Formula; System; Method; Remark; Out-of-plane polarization in the film's middle as a share of the bulk's [%]
shorted FeCAP made of (001)-oriented Pca21 Hf₀.₅Zr₀.₅O₂ and (111)-oriented, titanium-terminated TiN electrodes; 8 cation planes thick, ordered alloy, at +1% biaxial strain, rock-salt TiN strained to fit the film, abrupt single-domain model, polarization counted from cubic fluorite; r2SCAN+rVV10; not checked against measurements; 95
a shorted capacitor of tetragonal (P4mm) PbTiO3 (001) between Ru(0001) electrodes; 11 cation planes thick, ending in TiO2, hcp Ru strained to fit the film, abrupt single-domain model; r2SCAN+rVV10; "not checked against measurements; a band edge is near the Fermi level in r2SCAN+rVV10, so carriers may spill into the film"; 97